Relaxed structures from a DFT study of W on Si's site at the Frank partial of interstitial type in Si (Fd-3m)

They can include metastable forms and reference structures, such as a clean host or a free molecule. Learned potentials proposed many of the starting structures, and made any amorphous part.

The defect in the dipole's cell (Si623W), relaxed in r2SCAN:
624
Lattice="20.0514 -20.3168 -0.0005 20.2121 20.3168 -0.0013 0 0 15.3992" pbc="T T T"
Si 25.354 -12.39 0.013
Si 25.377 -10.046 0.04
Si 18.658 -9.751 0.023
Si 14.122 -9.152 0.02
Si 20.911 -8.996 0.033
Si 14.143 -6.762 0.05
Si 30.005 -4.147 0.034
Si 27.847 3.031 0.046
Si 29.922 4.312 0.033
Si 23.329 5.925 0.048
Si 29.968 6.66 0.011
Si 25.558 6.813 0.029
Si 18.8 9.018 0.026
Si 25.578 9.201 0
Si 21.046 9.775 0.01
Si 14.326 10.038 0.042
Si 14.343 12.377 0.008
Si 27.661 -9.518 0.073
Si 27.668 -7.133 0.07
Si 20.951 -6.641 0.06
Si 29.927 -6.553 0.059
Si 16.38 -5.893 0.064
Si 23.239 -5.942 0.064
Si 23.316 -3.558 0.084
Si 16.398 -3.514 0.107
Si 11.805 -2.81 0.121
Si 25.625 -2.828 0.078
Si 18.68 -2.735 0.105
Si 25.734 -0.387 0.128
Si 28.023 0.607 0.126
Si 21.046 2.755 0.099
Si 23.319 3.545 0.083
Si 16.455 3.598 0.119
Si 16.497 5.973 0.081
Si 9.774 6.555 0.117
Si 18.775 6.667 0.06
Si 12.04 7.132 0.098
Si 12.04 9.513 0.073
Si 18.735 -0.364 0.166
W 30.237 -0.366 0.182
Si 21.017 0.382 0.15
Si 14.167 2.889 0.151
Si 9.752 4.159 0.169
Si 14.179 0.47 0.267
Si 11.915 -0.295 0.425
Si 8.288 -1.333 1.482
Si 5.999 -1.133 1.61
Si 33.642 -1.12 1.649
Si 31.393 1.428 1.577
Si 5.932 1.128 1.669
Si 33.67 1.151 1.701
Si 19.732 -19.146 1.789
Si 8.504 -3.627 1.849
Si 35.772 -1.944 1.757
Si 3.819 1.957 1.76
Si 37.798 1.98 1.793
Si 22.128 16.012 1.843
Si 22.07 18.353 1.751
Si 19.92 19.159 1.775
Si 24.107 -16.061 1.881
Si 17.551 -15.994 1.873
Si 19.746 -15.2 1.878
Si 26.437 -13.251 1.937
Si 13.084 -13.193 1.902
Si 19.753 -12.867 1.913
Si 15.266 -12.221 1.914
Si 21.989 -12.136 1.923
Si 15.28 -9.864 1.941
Si 10.811 -9.554 1.917
Si 10.859 -7.179 1.903
Si 6.385 -4.758 1.851
Si 33.357 -4.764 1.902
Si 35.637 -4.251 1.871
Si 31.164 3.714 1.913
Si 6.353 4.74 1.9
Si 33.299 4.798 1.879
Si 28.824 7.27 1.944
Si 22.196 9.038 1.938
Si 28.88 9.637 1.924
Si 17.686 9.813 1.949
Si 24.422 9.903 1.925
Si 17.708 12.149 1.913
Si 24.431 12.259 1.89
Si 19.94 12.884 1.897
Si 13.261 13.234 1.934
Si 26.615 13.233 1.878
Si 19.936 15.214 1.861
Si 28.741 -10.441 2.003
Si 22.021 -9.798 1.954
Si 24.299 -9.167 1.966
Si 17.511 -9.009 1.951
Si 31.005 -7.492 1.982
Si 24.336 -6.797 1.988
Si 17.536 -6.647 1.982
Si 26.621 -6.174 1.997
Si 12.985 -6.024 1.978
Si 19.804 -5.87 1.988
Si 26.688 -3.751 2.002
Si 12.975 -3.589 2.036
Si 19.85 -3.506 2.017
Si 28.988 -3.13 2.004
Si 22.15 -2.773 2.013
Si 15.239 -2.735 2.039
Si 22.218 -0.397 2.05
Si 17.603 2.795 2.044
Si 24.481 2.775 2.014
Si 19.89 3.53 2.021
Si 26.709 3.677 2.016
Si 19.919 5.894 1.987
Si 26.709 6.102 1.973
Si 13.107 6.198 2.026
Si 22.179 6.676 1.972
Si 15.389 6.816 2.003
Si 8.691 7.495 2.025
Si 15.413 9.177 1.969
Si 10.955 10.442 1.994
Si 17.586 0.42 2.096
Si 24.52 0.377 2.056
Si 10.787 3.152 2.128
Si 13.069 3.792 2.067
Si 15.316 -0.341 2.161
Si 28.995 -0.644 2.354
Si 10.869 0.716 2.427
Si 8.813 -0.062 3.345
Si 30.952 0.146 3.499
Si 5.021 -1.922 3.559
Si 32.562 -1.575 3.639
Si 7.131 1.598 3.59
Si 34.639 1.94 3.643
Si 20.73 -18.342 3.725
Si 2.865 -1.154 3.665
Si 36.795 -1.146 3.684
Si 2.82 1.158 3.691
Si 36.789 1.169 3.709
Si 18.89 18.356 3.695
Si 20.818 -16 3.799
Si 23.037 -15.262 3.81
Si 16.453 -15.226 3.802
Si 16.428 -12.903 3.835
Si 23.074 -12.948 3.845
Si 18.642 -12.095 3.842
Si 11.959 -10.221 3.84
Si 9.71 -6.528 3.819
Si 5.181 -4.21 3.768
Si 9.729 -4.14 3.798
Si 32.274 -3.871 3.811
Si 7.435 3.881 3.822
Si 34.496 4.235 3.798
Si 29.983 6.591 3.849
Si 32.126 7.732 3.831
Si 27.735 10.276 3.849
Si 21.052 12.115 3.824
Si 27.783 12.636 3.816
Si 23.263 12.929 3.812
Si 16.616 12.954 3.833
Si 16.649 15.269 3.801
Si 23.225 15.25 3.774
Si 18.86 16.013 3.782
Si 25.354 -12.39 3.863
Si 25.376 -10.045 3.889
Si 18.655 -9.753 3.873
Si 27.661 -9.517 3.922
Si 14.122 -9.158 3.869
Si 20.905 -9.003 3.882
Si 27.665 -7.131 3.923
Si 14.143 -6.766 3.898
Si 20.939 -6.651 3.91
Si 29.928 -6.553 3.919
Si 23.221 -5.96 3.916
Si 16.381 -5.894 3.911
Si 29.965 -4.149 3.937
Si 23.281 -3.582 3.939
Si 25.575 -2.871 3.944
Si 18.685 -2.736 3.947
Si 21.047 2.753 3.946
Si 27.903 2.88 3.933
Si 23.319 3.539 3.937
Si 29.965 4.208 3.855
Si 23.329 5.922 3.901
Si 16.498 5.97 3.929
Si 18.776 6.666 3.91
Si 25.554 6.817 3.895
Si 12.038 7.135 3.945
Si 18.801 9.017 3.875
Si 25.575 9.206 3.859
Si 12.038 9.517 3.917
Si 21.047 9.774 3.86
Si 14.325 10.039 3.892
Si 14.341 12.38 3.858
Si 16.401 -3.515 3.953
Si 11.805 -2.81 3.972
Si 18.749 -0.365 3.999
Si 25.59 -0.446 4.037
Si 21.038 0.38 3.973
Si 14.167 2.888 3.999
Si 16.455 3.596 3.967
Si 9.75 4.16 4.018
Si 9.773 6.556 3.965
Si 14.179 0.468 4.113
Si 27.858 0.364 4.177
Si 11.915 -0.296 4.273
Si 8.286 -1.332 5.333
Si 5.997 -1.131 5.462
Si 5.929 1.129 5.524
Si 31.405 1.375 5.511
Si 19.705 -19.145 5.649
Si 35.841 -1.949 5.633
Si 33.736 -1.109 5.574
Si 33.685 1.152 5.564
Si 3.815 1.956 5.619
Si 22.061 18.358 5.595
Si 19.908 19.161 5.619
Si 24.104 -16.062 5.732
Si 17.54 -15.997 5.725
Si 19.738 -15.206 5.729
Si 6.385 -4.755 5.706
Si 33.337 -4.743 5.74
Si 35.629 -4.251 5.722
Si 8.504 -3.626 5.7
Si 37.763 1.976 5.659
Si 6.35 4.739 5.75
Si 33.306 4.792 5.739
Si 24.429 12.263 5.743
Si 19.939 12.887 5.744
Si 26.613 13.237 5.737
Si 19.937 15.218 5.709
Si 22.127 16.017 5.691
Si 26.435 -13.253 5.787
Si 13.081 -13.2 5.755
Si 19.745 -12.874 5.764
Si 15.263 -12.227 5.765
Si 21.981 -12.146 5.773
Si 15.276 -9.87 5.791
Si 22.01 -9.81 5.804
Si 10.812 -9.568 5.765
Si 24.287 -9.183 5.817
Si 17.505 -9.016 5.801
Si 31.004 -7.504 5.833
Si 10.861 -7.188 5.752
Si 24.315 -6.819 5.839
Si 17.528 -6.654 5.833
Si 12.986 -6.029 5.827
Si 19.792 -5.88 5.838
Si 31.185 3.676 5.76
Si 19.918 5.892 5.836
Si 26.718 6.063 5.815
Si 22.177 6.675 5.822
Si 28.84 7.224 5.784
Si 22.195 9.038 5.789
Si 15.414 9.173 5.814
Si 28.888 9.604 5.768
Si 17.686 9.814 5.796
Si 24.418 9.907 5.779
Si 10.956 10.433 5.842
Si 17.708 12.149 5.759
Si 13.256 13.247 5.775
Si 28.739 -10.446 5.851
Si 26.596 -6.203 5.852
Si 26.641 -3.793 5.868
Si 12.977 -3.593 5.884
Si 19.831 -3.516 5.869
Si 28.92 -3.155 5.895
Si 22.121 -2.786 5.867
Si 15.241 -2.737 5.886
Si 22.152 -0.409 5.913
Si 17.591 0.417 5.935
Si 24.421 0.355 5.938
Si 17.601 2.793 5.892
Si 24.474 2.755 5.866
Si 19.887 3.527 5.868
Si 26.728 3.622 5.861
Si 13.069 3.791 5.914
Si 13.107 6.197 5.872
Si 15.389 6.812 5.85
Si 8.689 7.491 5.874
Si 15.319 -0.343 6.005
Si 10.788 3.152 5.977
Si 28.859 -0.709 6.183
Si 10.874 0.715 6.276
Si 8.819 -0.062 7.193
Si 30.828 0.059 7.333
Si 5.011 -1.915 7.408
Si 7.141 1.598 7.436
Si 32.519 -1.597 7.478
Si 2.851 -1.153 7.516
Si 2.802 1.159 7.546
Si 20.707 -18.346 7.584
Si 5.176 -4.202 7.617
Si 9.731 -4.144 7.646
Si 36.832 -1.145 7.559
Si 36.745 1.168 7.583
Si 34.576 1.928 7.551
Si 16.651 15.265 7.645
Si 23.221 15.256 7.623
Si 18.861 16.013 7.629
Si 18.917 18.357 7.559
Si 20.808 -16.004 7.652
Si 23.029 -15.268 7.66
Si 16.448 -15.235 7.659
Si 23.066 -12.954 7.696
Si 16.419 -12.912 7.689
Si 25.348 -12.4 7.713
Si 18.633 -12.104 7.693
Si 11.957 -10.231 7.692
Si 25.367 -10.057 7.74
Si 18.646 -9.763 7.724
Si 14.119 -9.165 7.72
Si 20.894 -9.015 7.733
Si 14.141 -6.772 7.749
Si 9.713 -6.535 7.667
Si 32.251 -3.892 7.662
Si 7.436 3.882 7.671
Si 29.964 4.153 7.711
Si 34.488 4.226 7.665
Si 23.329 5.919 7.749
Si 29.991 6.55 7.701
Si 25.56 6.804 7.733
Si 32.121 7.719 7.684
Si 18.799 9.017 7.723
Si 25.579 9.195 7.702
Si 21.043 9.776 7.708
Si 14.326 10.036 7.733
Si 27.747 10.251 7.696
Si 21.049 12.117 7.673
Si 14.345 12.377 7.694
Si 27.789 12.618 7.664
Si 23.257 12.937 7.659
Si 16.619 12.95 7.681
Si 27.653 -9.534 7.773
Si 27.652 -7.154 7.774
Si 20.924 -6.664 7.761
Si 29.919 -6.586 7.769
Si 23.202 -5.979 7.768
Si 16.377 -5.899 7.763
Si 29.936 -4.194 7.784
Si 23.246 -3.603 7.793
Si 16.394 -3.519 7.805
Si 25.53 -2.903 7.802
Si 11.807 -2.812 7.82
Si 18.675 -2.74 7.801
Si 20.995 0.378 7.834
Si 21.039 2.751 7.795
Si 27.887 2.824 7.793
Si 14.166 2.888 7.848
Si 23.313 3.538 7.783
Si 16.454 3.594 7.815
Si 16.497 5.968 7.777
Si 9.773 6.555 7.814
Si 18.773 6.665 7.757
Si 12.04 7.128 7.792
Si 12.041 9.507 7.763
Si 25.504 -0.478 7.897
Si 18.721 -0.368 7.855
Si 9.751 4.159 7.867
Si 27.754 0.282 8
Si 14.185 0.468 7.962
Si 11.92 -0.297 8.122
Si 8.287 -1.333 9.178
Si 5.998 -1.131 9.308
Si 33.715 -1.134 9.407
Si 5.94 1.129 9.367
Si 31.227 1.256 9.436
Si 19.677 -19.145 9.51
Si 6.385 -4.754 9.548
Si 8.505 -3.626 9.546
Si 35.829 -1.952 9.477
Si 33.542 1.123 9.451
Si 3.828 1.956 9.458
Si 37.723 1.968 9.532
Si 22.125 16.016 9.543
Si 22.065 18.358 9.456
Si 19.914 19.161 9.486
Si 24.105 -16.062 9.581
Si 17.529 -16.005 9.584
Si 19.729 -15.213 9.583
Si 26.435 -13.255 9.637
Si 13.066 -13.221 9.61
Si 19.736 -12.882 9.616
Si 15.251 -12.24 9.618
Si 21.972 -12.156 9.625
Si 15.27 -9.88 9.643
Si 10.812 -9.575 9.616
Si 10.861 -7.194 9.602
Si 33.352 -4.774 9.568
Si 35.634 -4.258 9.565
Si 31.165 3.595 9.629
Si 6.351 4.737 9.6
Si 33.279 4.764 9.598
Si 28.856 7.188 9.644
Si 22.192 9.039 9.634
Si 28.896 9.578 9.622
Si 17.686 9.812 9.646
Si 24.415 9.911 9.615
Si 17.708 12.147 9.609
Si 24.427 12.265 9.584
Si 19.938 12.886 9.595
Si 13.263 13.222 9.614
Si 26.612 13.239 9.574
Si 19.935 15.218 9.559
Si 28.739 -10.452 9.703
Si 21.998 -9.823 9.655
Si 24.273 -9.203 9.668
Si 17.5 -9.022 9.653
Si 31.012 -7.532 9.673
Si 24.293 -6.844 9.691
Si 17.523 -6.659 9.685
Si 26.569 -6.244 9.704
Si 12.984 -6.032 9.678
Si 19.787 -5.885 9.692
Si 26.591 -3.85 9.716
Si 12.976 -3.594 9.736
Si 19.823 -3.521 9.724
Si 28.858 -3.242 9.723
Si 22.111 -2.79 9.726
Si 15.239 -2.738 9.739
Si 17.598 2.793 9.743
Si 24.462 2.755 9.711
Si 19.883 3.529 9.718
Si 26.715 3.628 9.696
Si 19.915 5.893 9.685
Si 26.715 6.062 9.658
Si 13.108 6.197 9.724
Si 22.174 6.677 9.667
Si 15.39 6.812 9.699
Si 8.689 7.487 9.724
Si 15.414 9.172 9.661
Si 10.959 10.414 9.688
Si 22.117 -0.411 9.767
Si 17.585 0.418 9.797
Si 24.369 0.356 9.788
Si 10.788 3.151 9.826
Si 13.07 3.791 9.765
Si 28.717 -0.823 9.941
Si 15.315 -0.343 9.861
Si 10.875 0.714 10.124
Si 8.819 -0.065 11.041
Si 30.66 -0.293 11.181
Si 5.023 -1.92 11.257
Si 32.544 -1.679 11.313
Si 7.141 1.597 11.286
Si 20.738 -18.345 11.412
Si 2.867 -1.155 11.367
Si 36.797 -1.148 11.417
Si 2.827 1.157 11.383
Si 36.664 1.164 11.445
Si 34.464 1.913 11.431
Si 18.893 18.36 11.412
Si 20.816 -16.003 11.499
Si 23.034 -15.266 11.51
Si 16.429 -15.244 11.514
Si 23.07 -12.953 11.546
Si 16.411 -12.919 11.541
Si 18.627 -12.108 11.545
Si 11.956 -10.237 11.543
Si 9.71 -6.529 11.512
Si 5.18 -4.209 11.465
Si 9.73 -4.141 11.494
Si 32.283 -3.962 11.494
Si 7.437 3.881 11.521
Si 34.462 4.215 11.526
Si 32.118 7.709 11.54
Si 25.572 9.212 11.54
Si 27.738 10.268 11.526
Si 21.05 12.115 11.522
Si 14.346 12.368 11.544
Si 27.785 12.631 11.502
Si 16.618 12.947 11.531
Si 23.26 12.93 11.509
Si 16.652 15.261 11.493
Si 23.223 15.25 11.472
Si 18.858 16.014 11.479
Si 25.35 -12.399 11.564
Si 25.369 -10.057 11.591
Si 18.644 -9.765 11.575
Si 27.654 -9.536 11.626
Si 14.117 -9.167 11.571
Si 20.894 -9.015 11.584
Si 27.658 -7.158 11.624
Si 14.141 -6.773 11.6
Si 20.926 -6.664 11.614
Si 29.932 -6.622 11.604
Si 23.205 -5.976 11.62
Si 16.377 -5.899 11.615
Si 29.968 -4.25 11.587
Si 23.255 -3.6 11.648
Si 25.539 -2.893 11.65
Si 21.035 2.754 11.645
Si 27.864 2.835 11.62
Si 23.306 3.544 11.628
Si 29.979 4.081 11.598
Si 23.324 5.926 11.594
Si 16.497 5.972 11.629
Si 30.005 6.505 11.571
Si 18.775 6.666 11.609
Si 25.547 6.828 11.563
Si 12.04 7.129 11.646
Si 18.799 9.017 11.574
Si 12.041 9.508 11.619
Si 21.045 9.774 11.558
Si 14.328 10.031 11.583
Si 16.395 -3.518 11.658
Si 11.806 -2.81 11.67
Si 18.676 -2.738 11.656
Si 25.477 -0.469 11.723
Si 18.727 -0.366 11.716
Si 21.004 0.381 11.702
Si 14.167 2.889 11.7
Si 16.455 3.597 11.668
Si 9.752 4.158 11.717
Si 9.774 6.554 11.665
Si 27.701 0.321 11.784
Si 14.182 0.469 11.815
Si 11.917 -0.295 11.973
Si 8.291 -1.333 13.03
Si 6.002 -1.133 13.16
Si 5.939 1.128 13.218
Si 19.717 -19.148 13.326
Si 35.795 -1.955 13.337
Si 33.665 -1.167 13.281
Si 29.371 -0.622 13.255
Si 3.827 1.956 13.308
Si 37.777 1.974 13.325
Si 22.069 18.353 13.3
Si 19.918 19.158 13.327
Si 24.108 -16.062 13.431
Si 17.545 -16 13.425
Si 19.741 -15.203 13.428
Si 10.859 -7.183 13.448
Si 6.385 -4.757 13.399
Si 33.362 -4.798 13.426
Si 35.637 -4.263 13.415
Si 8.505 -3.627 13.397
Si 33.495 1.08 13.365
Si 28.887 9.616 13.449
Si 24.429 12.26 13.438
Si 19.939 12.884 13.444
Si 26.614 13.234 13.424
Si 19.936 15.216 13.407
Si 22.127 16.012 13.392
Si 26.436 -13.255 13.488
Si 13.063 -13.22 13.469
Si 19.75 -12.87 13.462
Si 15.25 -12.238 13.471
Si 21.986 -12.139 13.473
Si 15.272 -9.877 13.494
Si 22.02 -9.8 13.504
Si 10.811 -9.56 13.459
Si 24.299 -9.169 13.517
Si 17.502 -9.018 13.504
Si 31.009 -7.518 13.537
Si 24.34 -6.798 13.537
Si 17.528 -6.655 13.536
Si 26.627 -6.17 13.546
Si 12.984 -6.026 13.526
Si 19.793 -5.878 13.543
Si 26.716 -3.743 13.547
Si 29.03 -3.124 13.47
Si 26.69 3.695 13.503
Si 6.353 4.737 13.45
Si 33.263 4.762 13.464
Si 19.917 5.894 13.537
Si 26.701 6.109 13.484
Si 22.177 6.678 13.519
Si 28.836 7.241 13.46
Si 22.194 9.039 13.486
Si 15.413 9.177 13.517
Si 17.686 9.813 13.497
Si 24.42 9.904 13.47
Si 10.957 10.424 13.547
Si 17.707 12.148 13.461
Si 13.266 13.207 13.47
Si 28.74 -10.451 13.554
Si 12.975 -3.59 13.585
Si 19.835 -3.513 13.576
Si 22.127 -2.778 13.578
Si 15.239 -2.735 13.59
Si 22.159 -0.4 13.632
Si 17.601 2.796 13.595
Si 24.464 2.773 13.553
Si 19.887 3.531 13.572
Si 31.142 3.59 13.584
Si 13.069 3.793 13.616
Si 13.108 6.199 13.576
Si 15.389 6.816 13.552
Si 8.69 7.488 13.575
Si 15.315 -0.341 13.713
Si 17.585 0.42 13.651
Si 24.43 0.374 13.654
Si 10.788 3.153 13.677
Si 10.873 0.716 13.976
Si 31.307 1.286 14.171
Si 8.818 -0.063 14.893
Si 5.021 -1.921 15.107
Si 32.367 -1.633 15.128
Si 7.138 1.597 15.138
Si 2.864 -1.155 15.215
Si 2.82 1.157 15.232
Si 34.663 1.911 15.198
Si 20.731 -18.342 15.257
Si 20.819 -16 15.347
Si 5.18 -4.21 15.315
Si 9.729 -4.141 15.345
Si 36.819 -1.155 15.252
Si 36.816 1.158 15.254
Si 23.224 15.249 15.322
Si 16.649 15.263 15.348
Si 18.861 16.006 15.331
Si 18.908 18.348 15.256
Si 23.038 -15.262 15.358
Si 16.452 -15.231 15.355
Si 16.428 -12.907 15.386
Si 23.074 -12.947 15.394
Si 18.642 -12.094 15.391
Si 11.958 -10.205 15.391
Si 9.71 -6.531 15.364
Si 32.329 -3.933 15.351
Si 7.437 3.881 15.372
Si 34.501 4.209 15.352
Si 32.122 7.756 15.387
Si 27.742 10.264 15.38
Si 21.051 12.115 15.373
Si 27.786 12.627 15.355
Si 16.618 12.949 15.384
Si 23.262 12.928 15.36
